{"compound": "Mg-In-Ga compound Mg6In2Ga", "space_group": "P-62m, hexagonal", "system": "(10-10) surface plane, 6.9-Å-thick slab", "method": "HSEsol+SOC", "remark": "doubtful: the k-mesh, or the interpolation on it, may be too coarse", "DOS within ~0.2 eV of EF [states/eV per atom]": 0.178}
{"compound": "La-Ru-Cu compound La3Ru2Cu4", "space_group": "C2/m, monoclinic", "system": "(110) surface plane, 7.8-Å-thick slab", "method": "PBEsol", "DOS within ~0.2 eV of EF [states/eV per atom]": 0.453}
{"compound": "Ti5Ni3", "space_group": "P4/mmm", "system": "(110) surface, 4.2 Å film", "method": "r²SCAN+rVV10", "DOS within ~0.2 eV of EF [states/eV per atom]": 1.020}
{"compound": "Pt4Ni5", "space_group": "I4/mmm", "method": "r2SCAN", "DOS within ~0.2 eV of EF [states/eV per atom]": 1.150, "spin polarisation in the vicinity of the Fermi level [%]": -73.78, "largest local spin magnetic moment μ_spin [Bohr magnetons]": 0.987}